Task: estimate the PET-OMat-S (machine-learned potential) result for Ag₃SbO₄ [P4̄3n] (+2% strain along [110], no Poisson relaxation) (remark: without LO-TO splitting).
Answer: highest zone-center phonon frequency 645 cm⁻¹

Task: estimate the PET-MAD-S 1.6 (machine-learned potential) result for Rb₂KCl₃ [P3̄m1] (remark: without LO-TO splitting).
Answer: highest zone-center phonon frequency 171 cm⁻¹

Task: estimate the LDA result for CsZnSb [R3m] (remark: without LO-TO splitting).
Answer: highest zone-center phonon frequency 212 cm⁻¹

Q: What does PET-MAD-S 1.6 (machine-learned potential) give for TiPt₂In [P4/mmm] (in the ScPt₂In lattice) (remark: without LO-TO splitting)?
A: The highest zone-center phonon frequency is 249 cm⁻¹.

Q: What does HISS give for Ir₂Te [P6₃/mmc] (remark: without LO-TO splitting)?
A: The highest zone-center phonon frequency is 193 cm⁻¹.

Task: estimate the HSE06 result for NbAgCo₃Ni [R3m] (+1.5% equibiaxial strain in (0001)) (remark: doubtful: the cells may be in different spin or electronic states, so their differences needn't come from the stated change; without LO-TO splitting).
Answer: highest zone-center phonon frequency 368 cm⁻¹

Q: What does PBEsol give for tetragonal SrHfO₃ (+0.75% equibiaxial strain in (110)) (remark: without LO-TO splitting)?
A: The highest zone-center phonon frequency is 804 cm⁻¹.

Q: What does r2SCAN give for FeCuS [P4/nmm] (remark: without LO-TO splitting)?
A: The highest zone-center phonon frequency is 407 cm⁻¹.

Task: estimate the HSE06 result for cubic perovskite CaFeO₃ [Pm3̄m] (remark: without LO-TO splitting).
Answer: highest zone-center phonon frequency 607 cm⁻¹

Q: What does PET-OMat-S (machine-learned potential) give for Mg4TeSe3 [Pm-3m] (-1% biaxial strain in the (111) plane) (remark: without LO-TO splitting)?
A: The highest zone-center phonon frequency is 271 cm⁻¹.

Task: estimate the r2SCAN result for NiAu₂Sn₂ [P6̄m2] (remark: without LO-TO splitting).
Answer: highest zone-center phonon frequency 189 cm⁻¹

Task: estimate the PBEsol result for MgAg₂SnTe₄ [I4̄2m] (remark: without LO-TO splitting).
Answer: highest zone-center phonon frequency 246 cm⁻¹

Task: estimate the PET-OMat-S (machine-learned potential) result for Ca₂RuNi₂ [Immm] (remark: without LO-TO splitting).
Answer: highest zone-center phonon frequency 253 cm⁻¹

Q: What does r2SCAN give for CdZn₃S₃Te [Cm] (under uniaxial strain of -1.5% in the [100] direction) (remark: without LO-TO splitting)?
A: The highest zone-center phonon frequency is 307 cm⁻¹.

Task: estimate the r2SCAN result for InGaAl₄N₃P₃ [Cm] (remark: without LO-TO splitting).
Answer: highest zone-center phonon frequency 703 cm⁻¹

Task: estimate the PET-MAD-S 1.6 (machine-learned potential) result for ScYTl₂Te₃S [Pm] (remark: without LO-TO splitting).
Answer: highest zone-center phonon frequency 251 cm⁻¹